Calculated properties

the aqueous reaction HOCl + GeH(SiH3)3 → HCl + GeH(SiH3)2(OSiH3), undissociated molecules at 1 mol/L in pure water, no explicit solvent by PBE0-D3(BJ)/SMD//B3LYP-D4 (remark: checked against only a few measurements) → reaction free energy at 25 °C -306.0 kJ/mol
formation of Ta(O)(OH)2(NH2) and Ta(O)Cl(OH)2 from HCl and Ta(O)(OH)2(NHTa(O)(OH)2) in an aqueous medium, undissociated molecules at 1 mol/L in pure water, no explicit solvent by DLPNO-CCSD(T)/CBS//B3LYP-D4 plus ωB97M-V/SMD solvation (remark: checked against only a few measurements) → reaction free energy at 25 °C -61.2 kJ/mol